First-principles data

Task: estimate the r2SCAN meta-GGA result for an O atom (bonded to 1 In and 2 Zn; to 2 In and 2 Zn without the defect; 3.12 Å from the defect) at an O vacancy (charge +2; the missing O was bonded to 1 In and 2 Zn; nearest metals Zn at 2.1 Å, Zn at 2.1 Å, In at 2.5 Å, In at 3.4 Å and Zn at 3.5 Å) in amorphous In-Zn mixed oxide with a molar In-to-Zn ratio of 1:1 (remark: such values missed their lab check; a learned potential made the glass).
Answer: ¹⁷O quadrupolar coupling constant C_Q 4.54 MHz and EFG asymmetry parameter η 0.53

Task: estimate the LAK on r²SCAN geometries result for an O atom (bonded to 3 In and 1 Zn at 1.96 to 2.40 Å) in amorphous In-Ga-Zn oxide (In:Ga:Zn = 2:1:3) (defect-free, quenched sample 6) (remark: such values missed their lab check; a learned potential made the glass; the sign means little, as η is near 1).
Answer: ¹⁷O quadrupolar coupling constant C_Q -2.12 MHz

Q: What does r2SCAN meta-GGA give for an O atom (bonded to 2 In and 1 Zn; 3.42 Å from the defect) at interstitial H (charge -1; as a hydroxyl; nearest metals Zn at 2.6 Å, In at 2.9 Å, In at 2.9 Å, Ga at 3.0 Å and In at 3.1 Å) in amorphous 3:1:1 indium-gallium-zinc oxide (remark: such values missed their lab check; a learned potential made the glass; it may ionize in a larger cell; metals trap two of the electrons, and in HSE06 such forms are almost never as stable as charge +1)?
A: The ¹⁷O quadrupolar coupling constant C_Q is 5.63 MHz and the EFG asymmetry parameter η is 0.34.

Q: What does LAK on r²SCAN geometries give for an O atom (neighbours Ga at 1.92 Å (which has 4 O), Ga at 1.96 Å (4 O), Ga at 1.97 Å (4 O), In at 2.45 Å (6 O); 2.22 Å from the defect) at an O vacancy (charge +2; the missing O was bonded to 1 In and 2 Ga; nearest metals Ga at 1.9 Å, Ga at 2.1 Å, In at 2.1 Å, In at 3.3 Å and Ga at 3.5 Å) in amorphous 3:2:1 indium-gallium-zinc oxide (remark: such values missed their lab check; a learned potential made the glass; includes a lasting rearrangement of the glass)?
A: The ¹⁷O quadrupolar coupling constant C_Q is 2.85 MHz and the EFG asymmetry parameter η is 0.21.